Task: estimate the r²SCAN result for orthorhombic Y<sub>3</sub>Sc<sub>4</sub>GaN<sub>8</sub> (space group Pmmm) (+1% strain applied along the [100] axis).
Answer: cell volume per atom 12.5 A^3/atom

Task: estimate the LDA result for tetragonal HgZn<sub>2</sub>PSb (space group P4mm).
Answer: cell volume per atom 22.2 A^3/atom